Simulation summary

Crystal & Symmetry & Theory & Remark & Result \\
\hline
CdZn$_{4}$S$_{5}$ & R3m, #160 & DFT-PBEsol & without LO-TO splitting & highest phonon wavenumber at q = 0 (without LO–TO splitting) 343 cm⁻¹ \\
Y$_{2}$ZrC$_{2}$N & C2/m, #12 & DFT (r2SCAN) & - & density of states N(E) averaged over approximately E$_{F}$ ± 0.4 eV 0.409 states/eV per atom; highest Gamma-point phonon wavenumber of the calculated cell 586.2 cm⁻¹; mixing energy relative to Y$_{2}$ZrN$_{3}$ and Y$_{2}$ZrC$_{3}$ in the P$\bar{3}$m1 structure -5.187 meV per atom \\